Calculated properties

compound & space group & system & theory & remark & result \\
\hline
reaction MoOF4(g) + 3 CO(g) → Mo(s) + 2 CF2O(g) + CO2(g) & - & - & ωB97M(2) with measured sublimation enthalpies & the same calculation in ωB97M-V missed its lab check & heat of reaction at 298 K (ΔH) 0.65 eV \\
gaseous Te2 & - & name: ditellurium & PBE0-D3(BJ)//ωB97X-D3(BJ) & this method's mean absolute error is over its lab check's limit & EA (adiabatic) 2.12 eV \\
intermediate of the gas-phase reaction MoO2Br2 + SiH3OSiOSiH3 → MoO2(SiBr(OSiH3)2)Br & - & singlet, with both the old and the new bonds; second reactant: a molecular model of a twofold Si, which is a silylene; surface modeled: silica & PBE0-D3(BJ)//ωB97X-D3(BJ) & not checked against measurements & H(298 K) − ΣH(free reactants, 298 K) -124.3 kJ mol⁻¹ \\
clean Co(0001) & - & ordered monolayer of the sulfonic acid C4H10O3S (R-SO3H → RSO3* + ½ H2, R = butyl), molecular coverage 3.17 nm⁻², 1 per periodic cell & r2SCAN+rVV10 on rev-vdW-DF2 geometries & not checked against measurements; uncertain by about 0.2 μB & change in the ferromagnetic slab's spin magnetic moment on monolayer formation 0.5 μB per molecule \\
aqueous oxidation of the Si-H bond of Si(SiH3)(CH3)(OH)-H (a cluster model of silicon with carbon) by peracetic acid & - & multistep oxidation in 1 M etchant with 3 extra explicit solvent waters & ωB97M-V/C-PCM//B3LYP-D4 & this method missed its lab check; the change with temperature is unreliable; a lower path may exist & log10 of the pseudo-first-order Eyring rate constant per bond in s⁻¹ at 80 °C and 1 mol/L etchant -7.4 \\
aqueous cleavage of the Si-H bond of Si(OSiH3)3-H (a cluster model of silicon's native oxide) by two HF & - & associative route in 1 M pre-associated etchant with 3 extra explicit solvent waters & LC-ωPBE-D3(BJ)/SMD//B3LYP-D4 & this method missed its lab check & largest free energy barrier at 25 °C measured from the reactants or any preceding minimum 94.8 kJ mol⁻¹; log10 of the reaction rate per bond in 1/s from the Eyring equation at 25 °C with the preassociated etchant complex at 1 M -3.8 \\
F_O defect in a-In-Ga-O (In/Ga = 2/1) & - & O site, original bond lengths 1.85 Å (Ga), 2.07 Å (In), 2.11 Å (In), Fermi energy at the CBM, relative to ½F$_2$ and ½O$_2$ & r2SCAN meta-GGA & a learned potential made the glass; not checked against measurements; one site in one model; may include the glass's own relaxation & E$_f$ (q = +1) -1.02 eV \\
reaction Ru(CH2CHCHCH2)(PhEt)* + O* → Ru(PhEt)* + CH2CHCHCH2O* on Ru(0001) & - & PhEt: ethylbenzene & harmonic transition-state theory on optB88-vdW//rev-vdW-DF2 & the same calculation in rev-vdW-DF2 missed its lab check on barriers; only an estimate, as no saddle converged & log₁₀(k$_1$/s⁻¹), forward step, per site with θ = 1 for each adsorbed reactant, T = 200 °C -7.6; log₁₀(k$_1$/s⁻¹), forward step, per site with θ = 1 for each adsorbed reactant, T = 300 °C -4.0; log₁₀(k$_1$/s⁻¹), forward step, per site with θ = 1 for each adsorbed reactant, T = 400 °C -1.4; log10 of the site-normalized backward rate constant in s⁻¹ at unit coverages, 300 °C -3.4 \\
wurtzite AlN co-doped with Ca (8.33% of cation sites) and Hf (8.33% of cation sites) & - & (0001) film, equibiaxial strain 0%, one SQS realization, cell contents Al$_{40}$Ca$_4$Hf$_4$N$_{48}$ & DFT (PBEsol) & not checked against measurements & static dielectric constant perpendicular to c at fixed strain 9.27; static dielectric constant along c at fixed strain 11.74 \\
Nb(110) with 0.8×10¹⁴ Cl/cm² on its terrace & - & etch step *NbCl2 + *Cl → NbCl3(g) (the Nb is an adatom, and takes Cl from the terrace), 1.23 nm² surface cell & r2SCAN+rVV10 & not checked against measurements & E$_{rxn}$ to the adsorbed product state 0.60 eV; E$_{rxn}$ to the adsorbed product (lowest-energy configuration found) 0.40 eV \\
noncentrosymmetric orthorhombic Pca2₁ polymorph of Hf$_{0.5}$Zr$_{0.5}$O$_2$ & - & (011)-oriented film, ε = +3% (biaxial), one Hf$_{16}$Zr$_{16}$O$_{64}$ special quasirandom structure, monodomain, x1 along the long cell axis, x3 along P referenced to fluorite & r2SCAN+rVV10 & not checked against measurements & piezoelectric strain coefficient d$_{33}$,f of a clamped thin film, normal to the film plane -3.87 pm/V \\
gas-phase dissociative ionization e⁻ + Zr(OEt) → Zr⁺ + OEt + 2 e⁻ & - & - & CCSD(T)//ωB97X-D3(BJ) & not checked against measurements; an atom's spin-orbit lowering may be too small; a structure keeps a stray imaginary mode & thermodynamic threshold energy at 0 K 11.58 eV \\
TiO$_2$ (anatase, 8 f.u.) with Ti partially replaced by 1 Pb and 2 Ta & - & lowest-energy configuration found, zero stress, space group P2, axes of the ideal anatase cell with a ≤ b & r2SCAN+rVV10 & not checked against measurements; functionals disagree on how polar it is; includes local shifts around the defects & average a-axis polar displacement of titanium atoms 0.006 Å; avg. Ti polar shift ∥ b 0.006 Å; c component of the average Ti polar displacement 0.000 Å; P$_{ionic}$ from formal oxidation states 3.4 μC/cm2 \\
O-doped layered hexagonal Ga$_{0.75}$Sc$_{0.25}$N, held flat, with O on 12.5% of anion sites and 4.17% of cation sites vacant for compensation & - & relaxed lattice parameters and positions (zero stress), one Ga$_{34}$Sc$_{12}$N$_{42}$O$_6$ SQS, no configurational averaging & r2SCAN+rVV10 & - & ECN of Ga 4.0; average bond length l$_{av}$ of Ga 1.981 Å; ECN of Sc 4.7; average bond length l$_{av}$ of Sc 2.111 Å; ECN of N 4.0; average bond length l$_{av}$ of N 2.011 Å \\
the gas-phase reaction Al(CH3)3 + SiF(OSiH3)3 → Al(CH3)2F + Si(CH3)(OSiH3)3 & - & second reactant: a molecular model of a fluoride; surface modeled: silica & transition-state theory with Eckart tunneling on ωB97M-V//ωB97X-D3(BJ) & not checked against measurements & log10 k at 100 °C (high-pressure limit, k in cm³ molecule⁻¹ s⁻¹) -22.5; log10 k at 200 °C (high-pressure limit, k in cm³ molecule⁻¹ s⁻¹) -21.1; log10 k at 300 °C (high-pressure limit, k in cm³ molecule⁻¹ s⁻¹) -20.2; log10 k at 400 °C (high-pressure limit, k in cm³ molecule⁻¹ s⁻¹) -19.4 \\
α-cristobalite SiO$_2$(101) with single silanols (one OH per surface Si) at 4.9 per nm² & - & reaction O-MoCl4* + H2O → O-MoCl3(OH)* + HCl (co-reactant's ligand exchange; following O-H* + MoCl5 → O-MoCl4* + HCl; the grafted Mo is bonded to one O of the surface), 1.63 nm² surface cell & transition-state theory on HSE06-D3(BJ)//r2SCAN+rVV10 with a CCSD(T) cluster correction & r2SCAN+rVV10 missed its lab check on barriers; a lower path may exist; the products lie above the transition state & log10[k(400 °C)/s⁻¹], starting from the adsorbed state 5.0 \\
polar o-phase (Pca21) Hf$_{0.5}$Zr$_{0.5}$O$_2$ (001) film with 6 layers of metal ions and vacuum on both sides & - & polar axis c, Hf and Zr in alternate planes, 1×2 cell, with 2 × (OH⁻ added on the positive face and H⁺ added on the negative face), doped with 2 Gd for Hf and 1 O vacancy per 53 Å² cell, dopants in the middle layers & r2SCAN+rVV10 & not checked against measurements; the doped film is only metastable & ⟨ECoN⟩ of Gd 7.05; avg. bond length (Gd) 2.319 Å; average q$_{Bader}$(Gd) 2.12 e; nearest-neighbor Gd–Gd distance 5.24 Å; shortest Gd–V_O distance 3.20 Å; average change in the vectors between bonded atoms far from any dopant 0.09 Å \\
SiH$_2$I(ads) → SiHI(ads) + H(ads) on CoSi(100) with mixed Co/Si termination & - & - & optB88-vdW//rev-vdW-DF2 & not checked against measurements; a bond is so stretched that an adsorbate may be little more than its pieces & energy of reaction with all species adsorbed separately 0.26 eV \\
outward diffusion of N at the Si-terminated NiSi2(111) surface & - & 2.0 N atoms/nm², from its most stable site up to 2.58 Å deep to that on the surface & r2SCAN+rVV10 + harmonic transition-state theory on rescaled rev-vdW-DF2 geometries and vibrations & not checked against measurements; a whole plane shifted sideways, so it may depend on the slab's size & log₁₀(k/s⁻¹) at 200 °C 3.5; log₁₀(k/s⁻¹) at 300 °C 5.1; log₁₀(k/s⁻¹) at 400 °C 6.3 \\
Cu$_2$O & #224 & point defect H$_{\mathrm{i}}$ & G₀W₀@r2SCAN + r2SCAN relaxation energies & spin-orbit coupling matters here, and is left out; the carriers probably lie mostly on the host's atoms; not converged with the cell's size; not checked against measurements & charge-state transition level (+/0) referenced to the VBM 0.37 eV \\
anatase TiO$_2$:Zn (1 Zn replacing Ti, 1 O vacancy, 12-formula-unit cell) & - & lowest-energy configuration found, zero stress, space group Cm, ideal anatase axes with a ≤ b & PBEsol on r2SCAN+rVV10 geometries & this method missed its lab check & ion-clamped dielectric constant in the a direction 6.38; ion-clamped dielectric constant along b 5.90; ε$_∞$ along c 5.90 \\
gas-phase GeCl$_2$Br fragmenting into GeCl$_2$ and atomic bromine & - & - & CCSD(T)//ωB97X-D3(BJ) & not checked against measurements & bond dissociation energy D_0 1.32 eV \\
Al substituting for Si at the coincidence interface of B20 CoSi(001) with Ti-terminated TiN(111) & - & substituting on the most compressed Si site, one solute atom per 1.15 nm², matched at 6:15 surface cells, rotated by 0°, TiN strained by 1.5% and -2.4% & r2SCAN meta-GGA & not checked against measurements; an idealized interface, with no sites tried inside the TiN; the host has moments that may be an artifact; the interface was relaxed in a higher electronic state & segregation energy E$_{seg}$ (zero: solute substituting in bulk CoSi, negative: bound) 0.09 eV \\
bare C54 TiSi$_2$(001) surface & - & MoO2Cl2 adsorbed on a full inhibitor layer of 3-hexyne (bound by hexyne → C6H9* + H*; 2.6 per nm²), less one molecule per cell,, 1.57 nm² supercell & transition-state theory on r2SCAN+rVV10 & not checked against measurements; the slab has a lower form; with estimated vibrations & Arrhenius E$_{des}$ for intact molecular desorption at 400 °C 4.59 eV; log₁₀ of the Arrhenius prefactor for desorption of the intact molecule, in s⁻¹, at 400 °C 17.9; 250 °C rate constant for desorption as the intact molecule, as log10(k/s⁻¹) -26.4; 400 °C rate constant for desorption as the intact molecule, as log10(k/s⁻¹) -16.5; 550 °C rate constant for desorption as the intact molecule, as log10(k/s⁻¹) -10.2 \\
reaction Ir(cod)Cp(g) + 1/2 chd(g) → Ir(s) + cod(g) + 1/2 C6H6(g) + CpH(g) & - & chd: 1,3-cyclohexadiene, cod: 1,5-cyclooctadiene & RPBE//rev-vdW-DF2 & this method missed its lab check, putting depositions too far uphill & ΔE$_{el}$ for the reaction -0.52 eV; Gibbs reaction energy at 200 °C, all gases at 1 bar each -1.46 eV; Gibbs reaction energy at 300 °C, all gases at 1 bar each -1.65 eV; Gibbs reaction energy at 400 °C, all gases at 1 bar each -1.84 eV \\
beta-Si$_3$N$_4$ & - & H$_{\mathrm{i}}$–Al$_{\mathrm{Si}}$ center, charge -1, spin 1/2, about Cs symmetry, nucleus: N with 2 Si at 1.70 Å and 1 Al at 1.84 Å, 2.37 Å from the atom with the most spin & HSE06 hybrid DFT & this charge is never the stable one & ¹⁴N A-tensor eigenvalue of smallest magnitude 4.93 MHz; ¹⁴N A-tensor eigenvalue of intermediate magnitude 4.98 MHz; principal ¹⁴N hyperfine coupling constant of largest magnitude 16.1 MHz; core contribution to A$_{iso}$(¹⁴N) -3.44 MHz \\
wurtzite AlN co-doped with Be (16.7% of cation sites) and Sn (16.7% of cation sites) & - & relaxed lattice parameters and positions (zero stress), one Al$_{32}$Be$_8$Sn$_8$N$_{48}$ SQS, no configurational averaging & DFT (PBEsol) & the same calculation in r2SCAN+rVV10 missed its lab check & ε$_{xx}$^∞ (x ⊥ c) 5.25; ε$_∞$,∥ 5.53 \\
Co at the metal/ceramic-type coincidence boundary joining Ir(111) to the Si-terminated (111) face of 3C-SiC & - & areal solute density 1/0.77 nm⁻², commensurate 4:3 surface cells, θ = 30°, ε(SiC) = 1.9%, 1.9% & RPBE & the same calculation in r2SCAN missed its lab check; an idealized interface, with no sites tried inside the SiC; the conductor would break within itself first & ΔW$_{sep}$ per solute atom (Rice-Wang), solute on the Ir fracture surface, negative for embrittlement -0.06 eV \\
gas-phase reaction MoO2I2 → MoOI2 + O & - & - & ωB97M-V//PBE0-D3(BJ) & not checked against measurements; unsure, as CCSD(T) disagrees & enthalpy of reaction at 298 K 553.7 kJ mol⁻¹ \\
ZrN & #225 & unsupported 0.46-nm-thick nanosheet with (100) faces, made, 2 monolayers & PBEsol on rescaled r2SCAN geometries & this method missed its lab check on elements' work functions & WF 2.64 eV \\
ZrSiO$_4$ with an amorphous structure & - & reaction Si-O + H2O → Si-OH + H-O of one molecule with one Si-O bond, one representative bond, r = 1.58 Å, attacked atom Si (neighbors O ×4), leaving atom O (neighbors Si ×1, Zr ×1, bond angle 140°) & r2SCAN+rVV10 & this method missed its lab check on reaction energies; a learned potential made the glass; other bonds change too; the search is unsure in glasses with a metal; the attacked bond doesn't fully break & Gibbs energy of reaction Δ$_r$G (25 °C, all partial pressures 1 bar) 0.91 eV; Gibbs energy of reaction Δ$_r$G (400 °C, all partial pressures 1 bar) 1.56 eV; Gibbs energy of reaction Δ$_r$G (900 °C, all partial pressures 1 bar) 2.37 eV \\
amorphous In-Ga-O with In:Ga = 1:5 & - & H atom (no metal; nearest O at 2.12 and 2.59 Å) with the most spin in its sphere at interstitial H (charge 0; as unbonded H; nearest metals Ga at 2.2 Å, Ga at 2.9 Å, Ga at 3.0 Å, Ga at 3.1 Å and Ga at 3.1 Å) & LAK on r2SCAN geometries & a learned potential made the glass; this form is never the stable one in HSE06 & s-like net spin within the atom's PAW radius 0.327 electrons \\